monoclinic HfO2 (P21/c), Ca on Hf's site next to Si on Hf's site, charge -1, spin 1/2, about C1 symmetry, nucleus: O with 1 Si at 1.73 Å, 1 Hf at 2.24 Å and 1 Ca at 2.78 Å, with the most spin by HSE06 (remark: this charge is never the stable one) => smallest-magnitude principal value of the ¹⁷O hyperfine tensor 9.67 MHz, intermediate-magnitude principal value of the ¹⁷O hyperfine tensor 10.1 MHz, ¹⁷O HFC principal value Aii (greatest in magnitude) -234 MHz, core-polarisation term of the isotropic ¹⁷O HFCC 69.4 MHz
alpha-Al2O3 (R-3c), Ca on Al's site next to Si on Al's site, charge +2, spin 1, about C1 symmetry, nucleus: O with 4 Al at 1.88 to 2.15 Å and 1 O at 2.13 Å, 7.14 Å from the atom with the most spin by HSE06 => smallest-magnitude principal value of the ¹⁷O hyperfine tensor 11.0 MHz, intermediate-magnitude principal value of the ¹⁷O hyperfine tensor 11.2 MHz, ¹⁷O HFC principal value Aii (greatest in magnitude) -110 MHz, core-polarisation term of the isotropic ¹⁷O HFCC 33.9 MHz